Crystal; Method; Remark; Defect formation energy [eV]
HfO2 with a three-coordinate nitrogen atom neighboring tin and niobium at chemical potential Δμ(O) = −3 eV; VASP (PBEsol, Makov-Payne); Fermi level 2 eV below the conduction edge; 0.00168